Calculated properties

Q: What does r2SCAN+rVV10 with HSE06 band edges give for P63/mmc LiNbO2(0001) on Pnma SrCaSn(001) (remark: this method missed its lab check)?
A: The valence offset (film less substrate) is -0.60 eV and the conduction offset (film less substrate) is 1.15 eV.

Task: estimate the r2SCAN+rVV10 with HSE06 band edges result for InP(100) (F-43m) on top of MgSiAs2(001) (I-42d), coincidence cell 2 (remark: not checked against measurements).
Answer: valence offset (film less substrate) -0.08 eV